DFT results

According to DFT (PBEsol), LiMgAu2Sn2 [P-4m2, tetragonal] has a G of 22 GPa and a Young's modulus E of 61 GPa.